Simulation summary

| compound | symmetry | system | theory | remark | result |
|---|---|---|---|---|---|
| Tl2MnCl2Br4 | I4/mmm | neutral Cl self-interstitial, 36-atom simulation cell | DFT-r2SCAN | - | largest shift of a host atom 0.229 Å |
| Mg3Pd12Ag | P4/mmm | neutral interstitial H atom, supercell size: 32 atoms, reference: pure elements | OFR2 | doubtful: it includes the strain energy of another functional's geometry | defect formation energy -0.36 eV |